Calculated properties

* Sr2HfTiO6 (I4/m): RPBE (remark: doubtful) m_h* (harmonic average over directions) 2.092 m0
* In2TeSe (R3m), nanosheet, 1L nanosheet: PBEsol+D3(BJ) m_h* (harmonic average over directions) 0.223 m0